[LDA] AmBi in No. 166, Ge substituting for Bi (Ge_Bi), site fraction 1/14: near-Fermi-level density of states (DOS, window half-width ≈ 0.4 eV) = 2.249 states/eV per atom, total spin moment m_s of the cell = 0.000 μ_B, largest atomic spin magnetic moment = 6.235 μ_B
[MGGAC] AgHS in No. 39, isolated sheet, layer number N = 1: theoretical E_g = 2.3 eV